DFT results

- Y2Ni6B (Fm-3m): DFT (PBEsol) (remark: without LO-TO splitting) highest-frequency Γ mode without LO–TO splitting 549 cm-1
- Na-Rb-Ag-Bi compound Na3RbAg2Bi2 (#6): DFT (r2SCAN) (remark: without LO-TO splitting) highest-frequency Γ mode without LO–TO splitting 174 cm-1
- Sr3PBr3 (#221): r²SCAN+D3(BJ)-ATM (remark: without LO-TO splitting) highest-frequency Γ mode without LO–TO splitting 200 cm-1
- ZrIrCoAl (F-43m), +1.2% biaxial strain in the (001) plane: hybrid DFT (HSE06) (remark: without LO-TO splitting) highest-frequency Γ mode without LO–TO splitting 287 cm-1